Crystal & Space group & Case & Method & Remark & Result \\
\hline
Sn2S3 & - & neutral V_{Sn} defect (6-fold site) in a sheet, calculated in a cell of 30 atoms & PBEsol & doubtful & CBM depth below vacuum 4.68 eV \\
HgCu2GeSSe3 & Cm & - & r2SCAN-L & doubtful: it includes the strain energy of another functional's geometry & formation energy from the elements -0.27 eV atom⁻¹ \\
MgBi2O6 & P42/mnm & Pb substituting for Bi, 25% Pb & WC & - & calculated electronic gap between occupied and empty levels 0.000 eV \\
SnCs2Cl3Br(100) surface & I4mm & 11.0 Å slab & PBEsol+D3 & doubtful: it includes the strain energy of another functional's geometry & E_surf 0.24 J/m² \\
SnRh6Mg5 & C2/m & - & PBEsol & - & N(E) within ~0.4 eV of EF 0.504 states/eV per atom \\
Ga4Mo2Zr & I4/mmm & - & r2SCAN & - & formation energy from the elements -0.34 eV atom⁻¹ \\
Ru7Zr4Si6 & Im-3m & Ti_{Zr} defect, substituted fraction x = 1/8 & r2SCAN & - & ΔE_sub 0.64 eV \\
Mo3GeSi5(010) surface & Imm2 & 9.6 Å slab & r2SCAN+SOC & - & E_surf 2.89 J/m² \\
CuYCaTe3 & P21/m & - & HSE06 & - & formation energy from the elements -1.37 eV atom⁻¹ \\
CoNb2(101) surface & I4/mcm & 9.6 Å slab & MS-B86bl & doubtful: it includes the strain energy of another functional's geometry & E_surf 2.72 J/m² \\
Pb4Rb3CsBr12 & Im-3m & - & r2SCAN & - & electron effective mass m* 0.22 m₀ \\
Al3Pd2RhHf3 & - & (10-10)-cut slab, approximately 12 Å thick, indexed in the ordered unit cell, with Li on the outermost Pd sites & HISS & - & work function φ 3.62 eV \\